Simulation summary

1. cubic hafnium oxide: r²SCAN effective longitudinal optical phonon frequency 79 meV
2. tetragonal Ca4AsPO (space group I4mm): r²SCAN effective longitudinal optical phonon frequency 35 meV
3. Au2SnF8 (space group P-1): r2SCAN+rVV10 and r2SCAN effective longitudinal optical phonon frequency 42 meV
4. cubic TaMnCoAl (space group F-43m): r²SCAN effective longitudinal optical phonon frequency 40 meV
5. Ba2BiSbO6 (space group R-3): r²SCAN effective longitudinal optical phonon frequency 56 meV
6. monoclinic lithium triniobate (LiNb3O8) (space group P2_1/c): r²SCAN effective longitudinal optical phonon frequency 82 meV
7. orthorhombic MgPt3O6 (space group Cmmm): r²SCAN effective longitudinal optical phonon frequency 41 meV
8. cubic Y3Au3Sb4 (space group I-43d): r²SCAN effective longitudinal optical phonon frequency 15 meV
9. Na3ScCl6 (space group P21/c): r²SCAN effective longitudinal optical phonon frequency 27 meV
10. orthorhombic BiCuSF2 (space group Cmcm): r²SCAN effective longitudinal optical phonon frequency 28 meV
11. orthorhombic HoScS3 (space group Pnma): r²SCAN effective longitudinal optical phonon frequency 40 meV
12. triclinic BaGeB2Se6 (space group P1): r²SCAN effective longitudinal optical phonon frequency 17 meV
13. tetragonal Zr3Ni4Bi2Sb2 (space group I-42m): r²SCAN effective longitudinal optical phonon frequency 30 meV
14. trigonal SrAg2S2 (space group P-3m1): r²SCAN effective longitudinal optical phonon frequency 29 meV
15. cubic Ag3NbS4 (space group P-43m): r2SCAN+rVV10 and r2SCAN effective longitudinal optical phonon frequency 42 meV
16. delafossite CuScO2 (space group R-3m): r²SCAN effective longitudinal optical phonon frequency 68 meV
17. monoclinic ZrSnO4 (space group C2/c): r²SCAN effective longitudinal optical phonon frequency 70 meV
18. trigonal Ba3TiSn2O9 (space group P-3m1): r²SCAN effective longitudinal optical phonon frequency 69 meV
19. Ca2GaSbO6 (space group P21/c): r²SCAN effective longitudinal optical phonon frequency 69 meV
20. monoclinic Na2UTe2O10 (space group C2/m): r²SCAN effective longitudinal optical phonon frequency 60 meV
21. cubic YRhTe (space group F-43m): r²SCAN effective longitudinal optical phonon frequency 23 meV
22. tetragonal RuGa3 (space group P4_2/mnm): r²SCAN effective longitudinal optical phonon frequency 28 meV